compound & space group & functional & result \\
\hline
NiMn2Ti3(PO4)6 & R3 & r2SCAN+U & effective density of states at the valence band edge at 300 K 6.1e+20 cm^-3; separation of the two highest valence bands in the VBM spin channel 0.00 eV; magnitude of the VBM offset between spin channels 0.25 eV \\
cesium potassium zirconium chloride (Cs2KZrCl6) & Fm-3m, #225 & r2SCAN+rVV10 & effective density of states at the valence band edge at 300 K 8e+20 cm^-3 \\
barium yttrium neptunium oxide (Ba4YNp3O12) & C2/m, #12 & r2SCAN meta-GGA & effective density of states at the valence band edge at 300 K 7.1e+20 cm^-3; separation of the two highest valence bands in the VBM spin channel 0.00 eV; magnitude of the VBM offset between spin channels 0.01 eV \\
BaCr(PO4)2 & C2/m, #12 & r2SCAN+U & effective density of states at the valence band edge at 300 K 2.3e+20 cm^-3; separation of the two highest valence bands in the VBM spin channel 0.27 eV; magnitude of the VBM offset between spin channels 0.43 eV \\
thallium silver neptunium bromide (TlAgNpBr6) & P-31c, #163 & r2SCAN+rVV10 & effective density of states at the valence band edge at 300 K 5e+19 cm^-3; separation of the two highest valence bands in the VBM spin channel 0.09 eV; magnitude of the VBM offset between spin channels 0.04 eV \\
Cu2Mn3Sn(PO4)6 & P1, #1 & r2SCAN+U & effective density of states at the valence band edge at 300 K 8.9e+19 cm^-3; separation of the two highest valence bands in the VBM spin channel 0.34 eV; magnitude of the VBM offset between spin channels 0.94 eV \\
barium europium zinc oxide (BaEu2ZnO5) & Pnma, #62 & r2SCAN meta-GGA & effective density of states at the valence band edge at 300 K 2.5e+20 cm^-3; separation of the two highest valence bands in the VBM spin channel 0.00 eV; magnitude of the VBM offset between spin channels 0.40 eV \\
cesium manganese oxide (Cs2MnO4) & Pnma, #62 & r2SCAN+U & effective density of states at the valence band edge at 300 K 5.3e+20 cm^-3; separation of the two highest valence bands in the VBM spin channel 0.00 eV; magnitude of the VBM offset between spin channels 1.59 eV \\